An H atom (neighbours In at 1.88 Å (which has 5 O), In at 2.05 Å (5 O); nearest O at 2.49 and 2.51 Å) at interstitial H (charge -1; as H on metal; nearest metals In at 1.9 Å, In at 2.1 Å, In at 2.8 Å, In at 2.8 Å and Zn at 2.9 Å) in InGaZnO4 in a low-density amorphous state at 4.75 g/cm³ was studied in LAK on r2SCAN geometries (remark: such values missed their lab check, which had only other elements; a learned potential made the glass; the structure isn't a minimum in HSE06; usually not the lowest form at this charge), where its ²H QCC (C_Q) equals 0.038 MHz and its quadrupolar asymmetry parameter η_Q equals 0.79.

dissociative electron ionisation of isolated GaH2(OH) (products: GaH2, OH⁺, 2 e⁻) was studied in ωB97M-V//ωB97X-D3(BJ) (remark: not checked against measurements), where its E_th (thermochemical, 0 K) equals 17.53 eV.

the gas-phase reaction NiO → Ni + O was studied in ωB97M-V//PBE0-D3(BJ) (remark: not checked against measurements; unsure, as CCSD(T) disagrees; a ground state's spin is unsure), where its Δ_rH(298 K) equals 336.9 kJ mol⁻¹.

A Ti(i) center in c-Si (charge +2, spin 1, about C3v symmetry, nucleus: Si with 4 Si at 2.34 to 2.36 Å, 4.82 Å from the atom with the most spin, mean of 3 alike) was studied in r2SCAN on HSE06 geometries (remark: the isotropic part lacks core polarization), where its isotropic part of the ²⁹Si hyperfine tensor equals -12.2 MHz and its ²⁹Si dipolar hyperfine coupling T (A∥ = a_iso + 2T) equals -0.61 MHz.

a slab model of the orthorhombic Pca21 ZrO2 (010) surface (free-standing, 4 cation layers) (polar axis: c, adsorbates: none) was studied in one-shot HSE06 on r2SCAN+rVV10 orbitals and geometries (remark: this method missed its lab check; the k-mesh can miss a band edge), where its IE from the bulk valence band edge (two-face mean) equals 8.38 eV.

Within transition-state theory on RPBE-D3(0) on r2SCAN+rVV10 geometries, one argon atom on suspended defect-free graphene (remark: not checked against measurements; bonds of the sheet break open; rough, by a factor of ten or more; no tunnelling) is found to have a log₁₀ of the per-pore translocation rate in s⁻¹ from gas at 25 °C and 1 bar of -296.9 and a log₁₀ of the per-pore translocation rate in s⁻¹ from gas at 400 °C and 1 bar of -128.3.

Within LC-ωPBE-D3(BJ)/SMD//B3LYP-D4 with no outer waters, [VO2(OH)2]⁻ + H2O2 = [VO(O2)(OH)2]⁻ + H2O (aqueous) (ligand, in any protonation state: peroxide) (remark: not checked against measurements, and ωB97M-V/SMD's mean absolute error on binding constants is 8.1 log units) is found to have a log K_eq at 25 °C of 4.2.

Within r2SCAN+rVV10, a Bi(Mo) center in molybdenite (MoS2) (space group P6_3/mmc, no. 194) is found to have a nearest-neighbour Bi–S distance, charge state +1 of 2.60 angstrom, an off-center distance of the Bi dopant, charge state +1 of 0.06 angstrom, a nearest-neighbour Bi–S distance, charge state 0 of 2.59 angstrom, an off-center distance of the Bi dopant, charge state 0 of 0.07 angstrom, a nearest-neighbour Bi–S distance, charge state -2 of 2.64 angstrom and an off-center distance of the Bi dopant, charge state -2 of 0.03 angstrom.

The etch step (*NH)SiF3 + HF(g) + H2O(g) → *NH2 + H2O(g) + SiF4(g) (HF breaking the last Si-N back bond, with H2O as the proton's relay) on α-cristobalite SiO2(101) surface with 4.9 single silanols/nm² (in-plane cell area of 1.63 nm²) was studied in HSE06-D3(BJ)//r2SCAN+rVV10, where its calculated E_gap (thin slab, incl. surface states, before reaction) equals 7.10 eV, its E_HOMO − E_vac of the slab before reaction equals -8.65 eV, its pre-reaction lowest unoccupied energy level of the slab with respect to vacuum equals -1.55 eV, its calculated electronic gap of the thin product slab (surface states included, no gas-phase products present) equals 6.97 eV, its slab HOMO energy vs. vacuum after reaction, with any gas-phase product removed equals -8.26 eV and its E_LUMO − E_vac of the slab (after the step, any gaseous product desorbed) equals -1.29 eV.

Within r2SCAN-D4//ωB97X-D3(BJ), dissociative ionization of gas-phase CF3CHO by electron impact to give CF3CO⁺ + H + 2e⁻ (parent molecule: trifluoroacetaldehyde) is found to have an E_th (thermochemical, 0 K) of 12.47 eV.

An O atom (bonded to 2 In and 1 Ga at 1.80 to 2.08 Å) in amorphous multicomponent oxide with In, Ga and Zn cations in a mole ratio of 1:3:2 (melt-quench model no. 5, without defects) was studied in HSE06 on r2SCAN geometries (remark: such values missed their lab check; a learned potential made the glass), where its ¹⁷O NMR quadrupolar coupling parameter C_Q equals 5.66 MHz.

the gas-phase dissociative ionization e⁻ + Mg(OH)(OEt) → Mg(OEt)⁺ + OH + 2 e⁻ was studied in CCSD(T)//ωB97X-D3(BJ) (remark: not checked against measurements), where its E_th (thermochemical, 0 K) equals 11.99 eV.

the gas-phase dissociative electron attachment e⁻ + Al(NEt2)2 → Al(NEt2) + NEt2⁻ was studied in B2GP-PLYP-D3(BJ)//ωB97X-D3(BJ) (remark: not checked against measurements), where its E_th (thermochemical, 0 K) equals 1.32 eV.

Within r2SCAN, hexagonal Ru (space group P6_3/mmc, no. 194) (compression ∥ [2-1-10], all other σ_ij = 0) is found to have a true compressive stress at 12% compression of 97.8 GPa.

Within transition-state theory on optB88-vdW//r2SCAN+rVV10, H2 adsorbed on amorphous Al2O3 surface with 7.2 OH groups per nm² after Ru(tmm)(CO)3 reacts with O-H* to form O-Ru(CO)3(tmm·H)* (supercell area 1.11 nm², p_gas = 10 Pa) (remark: not checked against measurements; one patch of a glass that a learned potential made; the precursor's own reaction is doubtful; the slab has a lower form) is found to have a lg θ_eq for molecular adsorption at 250 °C, with no reactions considered of -7.2.

An interstitial copper atom at a (0001) single Shockley fault (1SSF) with (3,1) stacking in hexagonal SiC (space group P6_3mc, no. 186) (4H polytype, Zhdanov notation read towards the Si face, charge state +1) was studied in r2SCAN (VASP) (remark: not checked against measurements; uncertain by about 0.005 eV from the potential step across the fault), where its ΔE_seg (most stable site in or adjacent to the polar fault vs. the side where the guest is lower in energy, < 0 if bound) equals 0.014 eV.

Within r2SCAN ΔSCF on HSE06 geometries, an O atom (bonded to 2 Al at 1.78 to 1.94 Å, 1 Zn at 1.99 Å and 1 Ga at 2.29 Å; 0.5 Å into the amorphous Al2O3 from the interface) in a stack of a-Al2O3 on a-InGa3Zn2O8 (remark: atoms' shifts narrowly missed their lab check; one small model of the interface; includes this model's interface dipole) is found to have an E_B − ⟨E_B⟩ for O 1s (average taken inside the amorphous InGa3Zn2O8) of 0.28 eV.

Within ωB97M-V with measured sublimation enthalpies, the reaction RhCp(CO)2(g) + 5 NH3(g) → Rh(s) + 5 HCN(g) + 2 CO(g) + 15/2 H2(g) (remark: this method missed its lab check) is found to have a reaction enthalpy at 298 K of 8.77 eV.

Within PBE0-D3(BJ)//ωB97X-D3(BJ), the gas-phase dissociation Rh(acac)(cod) → Rh(acac) + cod (acac: acetylacetonato, cod: 1,5-cyclooctadiene) (remark: not checked against measurements; a ground state's spin is unsure) is found to have a BDE at 0 K of 3.83 eV.

a free-standing HfO2 slab (parent phase: tetragonal P42/nmc, orientation: (001), cation layers: 6) (orientation given in the axes of a 3.6 × 3.6 × 5.2 Å cell, both faces clean) was studied in one-shot HSE06 on r2SCAN+rVV10 orbitals and geometries (remark: not checked against measurements; the k-mesh can miss a band edge), where its bulk-referenced electron affinity (average of the two surfaces) equals 2.67 eV.

Within PBE0-D3(BJ)//ωB97X-D3(BJ), the gas-phase dissociative electron attachment e⁻ + Hf(OMe)4(OH2) → Hf(OMe)3(OH2) + OCH3⁻ (remark: not checked against measurements) is found to have an E_th (thermochemical, 0 K) of 3.55 eV.

One Ne atom in Si3N4 in the amorphous state (diffusion bottleneck in one simulation cell, ring of 5 Si + 5 N, center 1.28 Å from the nearest unperturbed host atom, closest contact d(Ne–Si) = 2.08 Å) was studied in rev-vdW-DF2 on r2SCAN+rVV10 geometries (remark: not checked against measurements; a learned potential made the glass; bonds of the glass change), where its bottleneck energy of the easiest permeation path through the glass, relative to the permeant in vacuum equals 4.55 eV and its diffusion activation energy E_D (maximum along the most favourable pathway through the glass, measured from the most stable site) equals 4.34 eV.

the reaction cyclo[C(CH)CHCHCHCH]* → cyclo[CCHCHCHCH]* + CH* on Ni-terminated δ-Ni2Si(100) (axes b < a < c) was studied in rev-vdW-DF2 (remark: not checked against measurements), where its Δ_rE for separately adsorbed species equals 0.91 eV.

Within PBEsol on HSE06 geometries, the Al(Ti)–V(O) complex in anatase (TiO2) (charge +2, spin 1/2, about C1 symmetry, nucleus: O with 3 Ti at 1.90 to 2.03 Å, 2.7 Å from the atom with the most spin) (remark: the defect's images may have set the spin's place; the sign means little, as η is near 1) is found to have a ¹⁷O nuclear quadrupole coupling e²Qq/h of -1.11 MHz.

Within PBE0-D3(BJ)//ωB97X-D3(BJ), the polar dissociation of an isolated GeCl(OH)3 molecule to Ge(OH)3⁺ and Cl⁻ by electron impact (remark: not checked against measurements) is found to have an E_th (thermochemical, 0 K) of 8.25 eV.

Within harmonic transition-state theory on r2SCAN+rVV10//rev-vdW-DF2, the reaction H2O* + O* → 2 OH* on Si-terminated tetragonal WSi2(112) (remark: the same calculation in rev-vdW-DF2 missed its lab check on barriers; the surface itself rearranges) is found to have a lg(k_rev/s⁻¹) at 300 °C, site-normalised, unit coverages of 0.7.

Within RPBE//rev-vdW-DF2, splitting of C2H5* into co-products CH3* and CH2* on the (111) face of iridium (remark: not checked against measurements) is found to have a Δ_rE for separately adsorbed species of 0.23 eV.

the gas-phase dissociation TeI3 → TeI2 + I was studied in PBE0-D3(BJ)//ωB97X-D3(BJ) (remark: not checked against measurements), where its BDE at 0 K equals 0.81 eV.

a free-standing (100) film of 8 cation layers cut from rock salt (Fm-3m) MgO (2×2 cell, with 1 × (O replaced by 2 F) on each face per 35 Å² cell) was studied in r2SCAN+rVV10 (remark: not checked against measurements), where its surface energy σ (mean of both faces, relative to the crystal and free HF and H2O at 0 K) equals 0.66 J/m^2, its energy relative to the bulk rock salt (Fm-3m) phase and free HF and H2O at 0 K equals 90.4 meV per cation, its surface reaction energy for HF on the bare film, per O swapped for 2 F with H2O eliminated (negative if downhill) equals -1.363 eV, its magnitude of the vacuum-level step across the film equals 0.00 eV and its ΔIP vs. bare film (bulk VBM reference, mean of both surfaces) equals 1.57 eV.

Within binary-encounter-Bethe (BEB) theory on Hartree-Fock orbitals with an ωB97M-V threshold, gaseous IrO2Br (name: bromodioxoiridium) (remark: not checked against measurements; Hartree-Fock's electronic state may differ from DFT's) is found to have a peak electron-impact TICS of 10.1 Å² and an E(σ_max) for electron-impact ionization of 84 eV.

Within r2SCAN-D4/SMD//B3LYP-D4, the cleavage of the Ge–H bond in the germanium cluster model Ge(GeH3)(OH)2–H by HF in aqueous solution (associative pathway, 3 additional explicit waters, etchant concentration 1 mol/L) (remark: this method missed its lab check; ωB97M-V's barriers for Ge and SiGe are far above those from measured etch rates) is found to have an activation free energy at 25 °C (largest rise from the reactants or any earlier minimum) of 93.1 kJ mol⁻¹ and a base-10 logarithm of the per-bond Eyring rate in s⁻¹ at 25 °C and an etchant concentration of 1 mol L⁻¹ of -3.5.

A metal with a share of the trapped electrons at an O vacancy holding one H (charge -1; with two electrons trapped on metals) in amorphous multicomponent oxide with In, Ga and Zn cations in a mole ratio of 2:1:1 was studied in LAK ΔSCF on r2SCAN geometries (remark: not checked against measurements; a learned potential made the glass; some sites may ionize in a larger cell; some sites aren't minima in HSE06; some sites include a lasting rearrangement of the glass; most sites are probably less stable than at charge +1), where its Ga 2p ΔBE spread (1σ over the 7 selected sites that are Ga) equals 0.39 eV.